DFT results

Task: estimate the transition-state theory on r2SCAN+rVV10 result for the reaction [C4H9S]* + Hf(NMe2)4 → NMe2* + [C4H9S]Hf(NMe2)3 (Hf(NMe2)4 = tetrakis(dimethylamido)hafnium) at a full inhibitor layer of butanethiol (bound by BuSH + OH* → C4H9S* + H2O; 4.1 per nm²), less one molecule per cell, on Mo native oxide, modeled as a-MoO3 with 4.1 OH/nm² (1.46 nm² supercell, gas pressure 10 Pa) (remark: not checked against measurements; in the adsorbed product the ligand only bridges to the surface; no saddle was found; one patch of a glass that a learned potential made; the products lie above the transition state; with estimated vibrations).
Answer: log10(net TOF / s⁻¹) at 150 °C, without competing reactions -5.9, log10(net TOF / s⁻¹) at 250 °C, without competing reactions -4.1 and log10(net TOF / s⁻¹) at 350 °C, without competing reactions -2.9

Task: estimate the transition-state theory on rev-vdW-DF2//r2SCAN+rVV10 result for the reaction MoOCl4* + H2 → MoHOCl3* + HCl on amorphous Ta2O5 with 4.7 OH per nm², carrying the product of MoCl5 → MoCl4* + Cl* (with one of the surface's O pulled off it and onto the Mo in the product's settled form) (1.27 nm² cell, gas at 10 Pa) (remark: not checked against measurements; one patch of a glass that a learned potential made; the precursor's own reaction is doubtful; the reference surface relaxed to a lower form; the slab has a lower form).
Answer: log10(net TOF / s⁻¹) at 150 °C, without competing reactions -11.2, log10(net TOF / s⁻¹) at 250 °C, without competing reactions -8.6, log10(net TOF / s⁻¹) at 350 °C, without competing reactions -6.8 and log10(net TOF / s⁻¹) at 450 °C, without competing reactions -5.5

Task: estimate the transition-state theory on rev-vdW-DF2//r2SCAN+rVV10 result for the reaction O-H* + Ru(chd)(CO)3 → O-Ru(CO)3(chd·H)* (Ru(chd)(CO)3 = tricarbonyl(1,3-cyclohexadiene)ruthenium) on hydroxylated monoclinic ZrO2(-111), with 4.5 bridging OH per nm² (1.33 nm² cell, gas at 10 Pa) (remark: this method missed its lab check on sticking probabilities; a lower path may exist; the product can fall back, so it assumes a further step that takes 1 s; with estimated vibrations).
Answer: log10(net TOF / s⁻¹) at 150 °C, without competing reactions -19.5, log10(net TOF / s⁻¹) at 250 °C, without competing reactions -16.5, log10(net TOF / s⁻¹) at 350 °C, without competing reactions -15.4 and log10(net TOF / s⁻¹) at 450 °C, without competing reactions -15.5

Task: estimate the transition-state theory on ωB97M-V//r2SCAN+rVV10 result for the reaction C4H11O3Si* + H* → C4H10 + H2O3Si* at a full inhibitor layer of butyltrihydroxysilane (bound by Si(nBu)(OH)3 + NH2* → SiC4H11O3* + NH3; 3.4 per nm²) on amorphous Si3N4 with 4.3 NH2 and 4.3 NH per nm² (1.16 nm² cell) (remark: r2SCAN+rVV10 missed its lab check on layers' densities and losses; its edge-sharing tetrahedra may be unusually reactive; one patch of a glass that a learned potential made; the slab has a lower form).
Answer: log10(net TOF / s⁻¹) at 150 °C, without competing reactions -24.6, log10(net TOF / s⁻¹) at 250 °C, without competing reactions -17.5, log10(net TOF / s⁻¹) at 350 °C, without competing reactions -12.7 and log10(net TOF / s⁻¹) at 450 °C, without competing reactions -9.3

Task: estimate the transition-state theory on optB88-vdW//r2SCAN+rVV10 result for the reaction [C5H7O2]* + Hf(NMe2)4 → NMe2* + [C5H7O2]Hf(NMe2)3* (Hf(NMe2)4 = tetrakis(dimethylamido)hafnium) at a full inhibitor layer of acetylacetone (enol) (bound by Hacac → C5H7O2* + ½ H2; 2.7 per nm²) on clean cobalt (0001) surface (1.47 nm² supercell, gas pressure 10 Pa) (remark: not checked against measurements; a higher saddle may lie on the way; an unconfirmed saddle; other bonds change too; the product can fall back, so it assumes a further step that takes 1 s; with estimated vibrations).
Answer: log10(net TOF / s⁻¹) at 150 °C, without competing reactions -26.4, log10(net TOF / s⁻¹) at 250 °C, without competing reactions -24.9 and log10(net TOF / s⁻¹) at 350 °C, without competing reactions -23.8

Q: What does transition-state theory on r2SCAN+rVV10 give for the reaction Mo(cht)(CO)3 → Mo(cht)(CO)2* + CO* (Mo(cht)(CO)3 = tricarbonyl(cycloheptatriene)molybdenum) at a full inhibitor layer of 3-hexyne (bound by hexyne → C6H9* + ½ H2; 3.3 per nm²), less one molecule per cell, on clean molybdenum (110) surface (1.54 nm² supercell, gas pressure 10 Pa) (remark: not checked against measurements; a spectator ligand has slipped on or left its metal; from a constrained structure, not a true saddle; with estimated vibrations)?
A: The log10(net TOF / s⁻¹) at 150 °C, without competing reactions is 4.2, the log10(net TOF / s⁻¹) at 250 °C, without competing reactions is 4.1 and the log10(net TOF / s⁻¹) at 350 °C, without competing reactions is 4.1.

Task: estimate the transition-state theory on optB88-vdW//r2SCAN+rVV10 result for the reaction OH* + pyrrole → NC4H4* + H2O on amorphous HfO2 with 6.7 OH/nm² (1.19 nm² supercell, gas pressure 10 Pa) (remark: r2SCAN+rVV10 missed its lab check on sticking probabilities; an approximate top, which may be no true saddle; one patch of a glass that a learned potential made).
Answer: log10(net TOF / s⁻¹) at 150 °C, without competing reactions -3.6, log10(net TOF / s⁻¹) at 250 °C, without competing reactions -2.2, log10(net TOF / s⁻¹) at 350 °C, without competing reactions -1.2 and log10(net TOF / s⁻¹) at 450 °C, without competing reactions -0.5

Q: What does transition-state theory on r2SCAN+rVV10 give for the reaction Ru(C6H6)(chd) → Ru(chd)* + C6H6* (Ru(C6H6)(chd) = (benzene)(1,3-cyclohexadiene)ruthenium) at a full inhibitor layer of butanethiol (bound by BuSH → C4H9S* + ½ H2; 5.7 per nm²), less one molecule per cell, on bare Ru(0001) (1.57 nm² cell, gas at 10 Pa) (remark: not checked against measurements; a structure isn't fully relaxed; an upper limit; from a constrained structure, not a true saddle; the final products' energy is unknown; the true top may be higher; with estimated vibrations)?
A: The log10(net TOF / s⁻¹) at 150 °C, without competing reactions is -17.3, the log10(net TOF / s⁻¹) at 250 °C, without competing reactions is -14.4 and the log10(net TOF / s⁻¹) at 350 °C, without competing reactions is -12.4.

Q: What does transition-state theory on optB88-vdW//r2SCAN+rVV10 give for the reaction [C6H6N]* + TaCl5 → Cl* + [C6H6N]TaCl4 at a full inhibitor layer of aniline (bound by aniline → C6H6N* + ½ H2; 5.4 per nm²) on clean copper (111) surface (1.48 nm² supercell, gas pressure 10 Pa) (remark: not checked against measurements; a lower path may exist; an inhibitor lifts off the surface, over an unknown barrier; from a constrained structure, not a true saddle; the final products' energy is unknown; the top may be a constrained point on the way into the layer; with estimated vibrations)?
A: The log10(net TOF / s⁻¹) at 250 °C, without competing reactions is -57.8, the log10(net TOF / s⁻¹) at 400 °C, without competing reactions is -45.0 and the log10(net TOF / s⁻¹) at 550 °C, without competing reactions is -36.8.

Task: estimate the transition-state theory on optB88-vdW//r2SCAN+rVV10 result for the reaction AlMe2(OiPr) → AlMe(OiPr)* + Me* (AlMe2(OiPr) = isopropoxodimethylaluminium) at a full inhibitor layer of acetic acid (bound by AcOH → C2H3O2* + ½ H2; 7.4 per nm²) on clean tungsten (110) surface (1.48 nm² supercell, gas pressure 10 Pa) (remark: not checked against measurements; from a constrained structure, not a true saddle; the final products' energy is unknown; the inhibitors move aside, over an unknown barrier; with estimated vibrations).
Answer: log10(net TOF / s⁻¹) at 150 °C, without competing reactions -72.9, log10(net TOF / s⁻¹) at 250 °C, without competing reactions -57.6 and log10(net TOF / s⁻¹) at 350 °C, without competing reactions -48.8

Task: estimate the transition-state theory on HSE06-D3(BJ)//r2SCAN+rVV10 result for the reaction C3H9OSi* + H2O → C3H10OSi + OH* at a full inhibitor layer of (dimethylamino)trimethylsilane (bound by SiMe3(NMe2) + H* → SiC3H9* + C2H7N; 2.7 per nm²) on amorphous Al2O3 with 7.2 OH/nm² (1.11 nm² supercell, gas pressure 10 Pa) (remark: r2SCAN+rVV10 missed its lab check on layers' densities and losses; a higher saddle may lie on the way; one patch of a glass that a learned potential made; other bonds change too; the slab has a lower form).
Answer: log10(net TOF / s⁻¹) at 150 °C, without competing reactions -6.4, log10(net TOF / s⁻¹) at 250 °C, without competing reactions -5.1, log10(net TOF / s⁻¹) at 350 °C, without competing reactions -4.2 and log10(net TOF / s⁻¹) at 450 °C, without competing reactions -3.5

Task: estimate the transition-state theory on HSE06-D3(BJ)//r2SCAN+rVV10 result for the reaction BuSH → SBu* + H* (by S-H scission, opening one of the surface's Si-Si bonds; BuSH = butanethiol) on dimerized Si(100)-(2×1) surface saturated with one H atom per dimer atom (1.18 nm² supercell, gas pressure 10 Pa) (remark: r2SCAN+rVV10 missed its lab check on sticking probabilities).
Answer: log10(net TOF / s⁻¹) at 150 °C, without competing reactions -11.2, log10(net TOF / s⁻¹) at 250 °C, without competing reactions -9.2, log10(net TOF / s⁻¹) at 350 °C, without competing reactions -7.7 and log10(net TOF / s⁻¹) at 450 °C, without competing reactions -7.4